compound, system, functional, remark, result
isolated neutral Tl–Pb atom pair, "lowest electronic state found, classical scattering by the repulsive part of the potential, by centre-of-mass energy", scalar-relativistic Hartree-Fock, not checked against measurements, momentum-transfer cross section at 100 eV 6.41 Å²; momentum-transfer cross section at 300 eV 4.29 Å²; momentum-transfer cross section at 1000 eV 2.53 Å²; momentum-transfer cross section at 3000 eV 1.45 Å²
an isolated pair of neutral Ne and Zn atoms, "lowest electronic state found, classical scattering by the repulsive part of the potential, by centre-of-mass energy", scalar-relativistic LDA, not checked against measurements, momentum-transfer cross section at 100 eV 2.64 Å²; momentum-transfer cross section at 300 eV 1.53 Å²; momentum-transfer cross section at 1000 eV 0.718 Å²; momentum-transfer cross section at 3000 eV 0.330 Å²
isolated neutral Ba–Ta atom pair, "lowest electronic state found, classical scattering by the repulsive part of the potential, by centre-of-mass energy", scalar-relativistic Hartree-Fock, not checked against measurements, momentum-transfer cross section at 100 eV 6.01 Å²; momentum-transfer cross section at 300 eV 3.84 Å²; momentum-transfer cross section at 1000 eV 2.17 Å²; momentum-transfer cross section at 3000 eV 1.21 Å²
isolated neutral Sn–Re atom pair, "lowest electronic state found, classical scattering by the repulsive part of the potential, by centre-of-mass energy", scalar-relativistic CCSD(T), not checked against measurements, momentum-transfer cross section at 100 eV 5.66 Å²
isolated neutral P–W atom pair, "lowest electronic state found, classical scattering by the repulsive part of the potential, by centre-of-mass energy", scalar-relativistic ωB97M-V, not checked against measurements, momentum-transfer cross section at 100 eV 3.98 Å²; momentum-transfer cross section at 300 eV 2.47 Å²; momentum-transfer cross section at 1000 eV 1.29 Å²; momentum-transfer cross section at 3000 eV 0.661 Å²
isolated neutral Na–Sb atom pair, "lowest electronic state found, classical scattering by the repulsive part of the potential, by centre-of-mass energy", scalar-relativistic MP2, not checked against measurements, momentum-transfer cross section at 100 eV 3.63 Å²; momentum-transfer cross section at 300 eV 2.20 Å²; momentum-transfer cross section at 1000 eV 1.08 Å²; momentum-transfer cross section at 3000 eV 0.508 Å²
isolated neutral Zn–Hg atom pair, "lowest electronic state found, classical scattering by the repulsive part of the potential, by centre-of-mass energy", scalar-relativistic MP2, not checked against measurements, momentum-transfer cross section at 100 eV 4.78 Å²; momentum-transfer cross section at 300 eV 3.07 Å²
isolated neutral Mg–V atom pair, "lowest electronic state found, classical scattering by the repulsive part of the potential, by centre-of-mass energy", scalar-relativistic CCSD(T), "not checked against measurements; less sure, as one determinant describes the pair poorly", momentum-transfer cross section at 100 eV 3.04 Å²; momentum-transfer cross section at 300 eV 1.64 Å²; momentum-transfer cross section at 1000 eV 0.729 Å²; momentum-transfer cross section at 3000 eV 0.327 Å²
isolated neutral Si–Ag atom pair, "lowest electronic state found, classical scattering by the repulsive part of the potential, by centre-of-mass energy", scalar-relativistic CCSD(T), not checked against measurements, momentum-transfer cross section at 100 eV 3.66 Å²
isolated neutral Ar–Ti atom pair, "lowest electronic state found, classical scattering by the repulsive part of the potential, by centre-of-mass energy", scalar-relativistic LDA, not checked against measurements, momentum-transfer cross section at 100 eV 3.38 Å²; momentum-transfer cross section at 300 eV 1.94 Å²; momentum-transfer cross section at 1000 eV 0.935 Å²; momentum-transfer cross section at 3000 eV 0.419 Å²
isolated neutral Tc–Pd atom pair, "lowest electronic state found, classical scattering by the repulsive part of the potential, by centre-of-mass energy", scalar-relativistic r2SCAN, not checked against measurements, momentum-transfer cross section at 100 eV 4.59 Å²; momentum-transfer cross section at 300 eV 3.05 Å²; momentum-transfer cross section at 1000 eV 1.80 Å²; momentum-transfer cross section at 3000 eV 0.981 Å²
isolated neutral Rh–Pb atom pair, "lowest electronic state found, classical scattering by the repulsive part of the potential, by centre-of-mass energy", scalar-relativistic PBE0, not checked against measurements, momentum-transfer cross section at 100 eV 5.70 Å²; momentum-transfer cross section at 300 eV 3.74 Å²; momentum-transfer cross section at 1000 eV 2.15 Å²; momentum-transfer cross section at 3000 eV 1.21 Å²